Computed values

* C24H16O4 [C2]: r2SCAN + spin-orbit coupling valence-band spin-splitting energy 0.00 meV, conduction-band spin splitting 0.00 meV
* BaCoRuAs2 [I-4m2]: r²SCAN electron occupation of the 4s subshell per arsenic atom 1.7, E_F-referenced center of mass of the occupied As 4s partial DOS -11.88 eV, electron occupation of the 4p subshell per arsenic atom 3.9, E_F-referenced center of mass of the occupied As 4p partial DOS -4.16 eV
* Y3RhPt [P21/c]: r²SCAN electric field gradient V_zz at Rh 7.05 ×10²¹ V/m², quadrupole asymmetry parameter for rhodium 0.97
* AgP3O9 [C2221]: r²SCAN electron mass parallel to the c-axis 3.5 m_e, conduction-band effective mass along b 4.5 m_e, electron mass parallel to the a-axis 5.6 m_e
* TiTaN2 [P4/mmm]: r²SCAN fraction of daylight transmitted by a 10-nm-thick film 46 %, width of the hyperbolic frequency range 0.00 eV, average interband dielectric loss factor ε″ over the 800–2500 nm band 9.7
* ThRh2Cd [P4/mmm]: r²SCAN electronic density of states N(E_F) with SO coupling 0.19 per eV per atom
* Ag2FeNpO6 [C2/m]: r2SCAN+U theoretical energy gap 0.87 eV
* Na2LiUSe4 [Fmmm]: r²SCAN electron mass parallel to the c-axis 6.0 m_e, electron mass parallel to the a-axis 7.6 m_e, conduction-band effective mass along b 40 m_e